crystal	case	method	result
second transition state of HF2⁻-induced Ge-Si bond cleavage, with NH4⁺ present, in the SiGe cluster model GeH(OH)2-SiH3 in aqueous solution	3 further explicit waters, etchant at 1 mol/L, its parts already together, associative path; at this point: Ge-Si breaks	ωB97M-V/SMD//B3LYP-D4	Ge-Si Wiberg bond order (bond to the leaving group) 0.14; IAO partial charge of the central Ge 1.50 e; partial charge on the leaving silicon from intrinsic atomic orbital analysis -0.27 e
second transition state in the aqueous oxidation of the Ge-Si bond of GeH(SiH3)(OH)-SiH3 (a cluster model of SiGe) by H2O2 with NH3	3 further explicit waters, etchant at 1 mol/L, its parts already together, multistep oxidation; at this point: Ge-O forms, Ge-Si breaks, O-O breaks and 2 H transfers	ωB97M-V/SMD//B3LYP-D4	Ge-Si Wiberg bond order (bond to the leaving group) 0.39; IAO partial charge of the central Ge 0.26 e; partial charge on the leaving silicon from intrinsic atomic orbital analysis 0.84 e; Wiberg index for the partially formed Ge-O bond 0.16